First-principles data

formula	space group	case	method	remark	result
AgMg2GaS4	I-42m	(110) surface	HSE06, as a correction to r²SCAN+rVV10	from the mean of two faces 0.3 eV apart	ionization potential from the HSE06 hybrid functional 6.86 eV; E_vac − E_C (HSE06) 3.54 eV
orthorhombic Li₃PS₄ (010) surface	Pmn2₁, #31	-	HSE06, as a correction to r²SCAN+rVV10	-	ionization potential from the HSE06 hybrid functional 6.73 eV; E_vac − E_C (HSE06) 2.82 eV
monoclinic Ba₂Cu₂ZrS₅ (101̄) surface	C2/m, #12	-	HSE06, as a correction to r²SCAN+rVV10	about 0.8 eV less on a face of like energy	ionization potential from the HSE06 hybrid functional 5.06 eV; EA (HSE06, most stable surface) 4.18 eV
wurtz-stannite Cu₂CdSiS₄ (010) surface	-	-	HSE06, as a correction to r²SCAN+rVV10	-	ionization potential from the HSE06 hybrid functional 5.89 eV; E_vac − E_C (HSE06) 3.50 eV
hexagonal ordered InTe₀.₅Se₀.₅ (0001) surface	P6̄m2, #187	-	HSE06, as a correction to r²SCAN+rVV10	from the mean of two unlike faces	ionization potential from the HSE06 hybrid functional 5.15 eV; EA (HSE06, most stable surface) 4.44 eV
orthorhombic Cs₂CuNbSe₄ (001) surface	Fddd, #70	-	HSE06, as a correction to r²SCAN+rVV10	-	ionization potential from the HSE06 hybrid functional 4.77 eV; EA (HSE06, most stable surface) 2.23 eV
monoclinic CdC₄N₂H₁₄Cl₄ (001) surface	P2₁/c, #14	-	HSE06, as a correction to r²SCAN+rVV10	about 0.3 eV less on a face of like energy	ionization potential from the HSE06 hybrid functional 7.86 eV; E_vac − E_C (HSE06) 3.02 eV
LiTbS2	R-3m	(0001) surface	HSE06, as a correction to r²SCAN+rVV10	4f levels left out	ionization potential from the HSE06 hybrid functional 5.14 eV; E_vac − E_C (HSE06) 2.45 eV
orthorhombic InAsS₃ (010) surface	Cmc2₁, #36	-	HSE06, as a correction to r²SCAN+rVV10	-	ionization potential from the HSE06 hybrid functional 6.23 eV; E_vac − E_C (HSE06) 4.71 eV
tetragonal CuCdGaS₃ (110) surface	P4̄, #81	against: water	HSE06, as a correction to r²SCAN+rVV10	-	ionization potential from the HSE06 hybrid functional 6.03 eV; E_vac − E_C (HSE06) 4.16 eV
rhombohedral ordered Cd₀.₅Zn₀.₅Se₀.₅S₀.₅ (112̄0) surface	R3m, #160	-	HSE06, as a correction to r²SCAN+rVV10	-	ionization potential from the HSE06 hybrid functional 6.45 eV; EA (HSE06, most stable surface) 4.16 eV
monoclinic Bi₂WO₄(TeO₃)₂ (100) surface	C2/c, #15	-	HSE06, as a correction to r²SCAN+rVV10	-	ionization potential from the HSE06 hybrid functional 6.34 eV; EA (HSE06, most stable surface) 2.37 eV